ScGaO3 (Cm), -2.4% biaxial strain in the (010) plane by CHGNet 0.3.0 (machine-learned potential) -> strain energy Es 10.08 meV atom⁻¹, average in-plane stress (σxx + σyy)/2 (tensile > 0) -6.200 GPa
M'-type yttrium tantalate, -1% uniaxial strain parallel to [001] by DFT (PBEsol) -> strain energy Es 1.003 meV atom⁻¹, axial stress under uniaxial loading (tensile positive) -2.393 GPa
ordered Ga₀.₅Al₀.₅As₀.₅Sb₀.₅ (R3m), +0.8% (0001) biaxial strain by MACE-MPA-0 (machine-learned potential) -> strain energy Es 1.274 meV atom⁻¹, average in-plane stress (σxx + σyy)/2 (tensile > 0) 0.955 GPa
ScGaAl2O6 (R3), +1.2% biaxial strain in the (10-10) plane by DFT-LDA -> strain energy Es 3.044 meV atom⁻¹, average in-plane stress (σxx + σyy)/2 (tensile > 0) 4.635 GPa
ordered W₀.₅Mo₀.₅O₃ (P2₁), ε_biax = +2.4% in the (001) plane, all other strains zero by WC -> strain energy Es 6.291 meV atom⁻¹, average in-plane stress (σxx + σyy)/2 (tensile > 0) 2.398 GPa
inverse spinel magnesium orthostannate (Imma), shear strain of +1.5% between the [010] and [001] directions by PBE+D3 -> strain energy Es 0.790 meV atom⁻¹, shear stress τ 1.392 GPa
ruthenium, +0.75% (0001) biaxial strain by PET-MAD-S 1.6 (machine-learned potential) -> strain energy Es 2.562 meV atom⁻¹, average in-plane stress (σxx + σyy)/2 (tensile > 0) 3.979 GPa
CoNiSi4 (R-3m), -2.4% uniaxial strain along [0001], other dimensions held by PET-MAD-S 1.6 (machine-learned potential) -> strain energy Es 7.304 meV atom⁻¹, axial stress under uniaxial loading (tensile positive) -7.952 GPa
ordered YSc₂.₅Ga₀.₅N₄ (P4/mmm), +1% (001) biaxial strain by SevenNet-l3i5 (machine-learned potential) -> strain energy Es 2.624 meV atom⁻¹, average in-plane stress (σxx + σyy)/2 (tensile > 0) 3.344 GPa
titanium dioxide (P6₄22), -3% (0001) biaxial strain by SevenNet-0 (machine-learned potential) -> strain energy Es 6.000 meV atom⁻¹, average in-plane stress (σxx + σyy)/2 (tensile > 0) -1.643 GPa
tantalum niobium nitride Ta₂NbN₃ (P6̄), -1.5% (101̄0) biaxial strain by SevenNet-l3i5 (machine-learned potential) -> strain energy Es 7.142 meV atom⁻¹, average in-plane stress (σxx + σyy)/2 (tensile > 0) -6.478 GPa
ordered YTa₀.₅Nb₀.₅O₄ (C2), -1.5% (100) biaxial strain by MACE-MPA-0 (machine-learned potential) -> strain energy Es 4.804 meV atom⁻¹, average in-plane stress (σxx + σyy)/2 (tensile > 0) -4.176 GPa
WMoSe4 (Pmmn), -0.5% biaxial strain in the (010) plane by PET-OMat-S+D3(BJ) (machine-learned potential) -> strain energy Es 0.616 meV atom⁻¹, average in-plane stress (σxx + σyy)/2 (tensile > 0) -1.040 GPa
ordered LiTa₀.₅Nb₀.₅O₃ (R3), +4.5% (0001) biaxial strain by DFT (PBEsol) (remark: doubtful: it includes the strain energy of another functional's geometry) -> strain energy Es 59.34 meV atom⁻¹
ditungsten nitride (P3̄1m), ε_biax = +2% in the (0001) plane, all other strains zero by DFT (PBE) -> strain energy Es 19.95 meV atom⁻¹, average in-plane stress (σxx + σyy)/2 (tensile > 0) 12.50 GPa
Ba2NiWO6 (Fm-3m), +4.5% shear strain between [110] and [001] by MACE-MPA-0 (machine-learned potential) -> strain energy Es 7.184 meV atom⁻¹, shear stress τ 3.713 GPa
intermetallic Mg₂AuCu₃ (R3̄m), ε_biax = +1.5% in the (0001) plane, all other strains zero by EAM (force field) -> strain energy Es 4.426 meV atom⁻¹, average in-plane stress (σxx + σyy)/2 (tensile > 0) 2.794 GPa
BNbSi₂ (R3m), -1.5% (0001) biaxial strain by PET-OMAD-S (machine-learned potential) -> strain energy Es 2.789 meV atom⁻¹, average in-plane stress (σxx + σyy)/2 (tensile > 0) -2.477 GPa
calcium mercury antimonide Ca₂HgSb (Fm3̄m), +1% (111) biaxial strain by PET-OMat-S (machine-learned potential) -> strain energy Es 1.050 meV atom⁻¹, average in-plane stress (σxx + σyy)/2 (tensile > 0) 0.590 GPa
chromium nitride (I4/mmm), shear strain of +3.6% between the [100] and [001] directions by PET-OMat-S (machine-learned potential) -> strain energy Es 3.621 meV atom⁻¹, shear stress τ 3.590 GPa
antiperovskite Ca₃OPb (Pm3̄m), +1% uniaxial strain parallel to [110] by AM05 -> strain energy Es 0.777 meV atom⁻¹, axial stress under uniaxial loading (tensile positive) 1.112 GPa
Bi2O2Se (I4/mmm), -1.5% uniaxial strain along [001] by PBE+D3(BJ) -> strain energy Es 1.457 meV atom⁻¹, axial stress under uniaxial loading (tensile positive) -1.657 GPa
Pd3Ag3Sn2 (Pmm2), +6.75% shear strain between [010] and [100] by PET-OMat-S (machine-learned potential) -> strain energy Es 6.078 meV atom⁻¹, shear stress τ 1.587 GPa
AlCNb₂ MAX phase (P6₃/mmc), +0.75% (0001) biaxial strain by PET-OMat-S (machine-learned potential) -> strain energy Es 1.180 meV atom⁻¹, average in-plane stress (σxx + σyy)/2 (tensile > 0) 1.695 GPa